monoclinic Mg1 Sb6 Sc5 (C2/m) by r2SCAN+rVV10 → interband ε2 (0.5 eV) 9.9, interband ε2 (0.75 eV) 20, interband ε2 (1 eV) 7.1, interband ε2 (1.25 eV) 19, interband ε2 (1.5 eV) 16, interband ε2 (2 eV) 14
orthorhombic F1 Nb1 O7 Ta2 (Cmmm) by r2SCAN → distance to the next valence band 0.20 eV
LuZn12 (I4/mmm) by r2SCAN → energy of formation -0.2 eV/atom
Ba4SbI3 (P2/c) by r2SCAN+rVV10 → volume 43 Å³/atom
orthorhombic Al1 Pt1 Sr1 (Pbcm) by r2SCAN → quadrupole coupling size (Al) 7.48 MHz, highest NQR line (Al) 2.19 MHz
hexagonal Pb1 Rh1 (P6/mmm) by r2SCAN → width of hyperbolic range 0.69 eV, mean interband ε2 from 800 to 2500 nm 21
rhombohedral Na1 O12 S3 Sc1 Zn1 (R3c) by r2SCAN → r2SCAN gap without the coupling 4.95 eV
tetragonal Ir1 Ta4 (I4/m) by r2SCAN → width of hyperbolic range 0.00 eV, mean interband ε2 from 800 to 2500 nm 58
Zr2Ni7 (C2/m) by r2SCAN → permittivity at 633 nm (ε1) -7.0, permittivity at 633 nm (ε2) 25
hexagonal B2 Ni8 Y1 Zr1 (P6/mmm) by r2SCAN → bulk modulus 189 GPa
tetragonal C3 La2 Ni5 (P4/mbm) by r2SCAN → electrons per atom (filled shells, C 2p) 3.4, band centre from the Fermi level (filled shells, C 2p) -5.12 eV
triclinic C14H11CdClN4S (P-1) by r2SCAN+rVV10 → elastic constant (C24) -2.0 GPa, elastic constant (C25) 0.7 GPa, elastic constant (C26) 3.9 GPa, elastic constant (C34) -4.4 GPa, elastic constant (C35) 4.7 GPa, elastic constant (C36) -3.6 GPa
monoclinic I6 In3 K2 Rb1 (C2/m) by r2SCAN+rVV10 → electrons per atom (filled shells, Rb 4p) 6.0, band centre from the valence band top (filled shells, Rb 4p) -10.49 eV, electrons per atom (filled shells, K 3p) 6.0, band centre from the valence band top (filled shells, K 3p) -13.40 eV, electrons per atom (filled shells, In 5s) 2.0, band centre from the valence band top (filled shells, In 5s) -2.56 eV
C15H11BrO2S (P-1) by r2SCAN+rVV10 → elastic constant (C44) 6.9 GPa, elastic constant (C55) 8.0 GPa, elastic constant (C66) 4.3 GPa, elastic constant (C14) -0.9 GPa, elastic constant (C15) -1.1 GPa, elastic constant (C16) 0.0 GPa
tetragonal Al1 Ga4 Rh1 Y1 (P4/mmm) by r2SCAN → electrons per atom (filled shells, Y 4d) 2.5, band centre from the Fermi level (filled shells, Y 4d) -2.88 eV, electrons per atom (filled shells, Rh 4d) 8.4, band centre from the Fermi level (filled shells, Rh 4d) -3.11 eV, electrons per atom (filled shells, Ga 4s) 1.1, band centre from the Fermi level (filled shells, Ga 4s) -6.75 eV
triclinic Cr2 Nb1 O24 P6 V3 (P1) by r2SCAN+U → elastic constant (C11) 198 GPa, elastic constant (C12) 112 GPa, elastic constant (C13) 96.1 GPa, elastic constant (C22) 209 GPa, elastic constant (C23) 104 GPa, elastic constant (C33) 203 GPa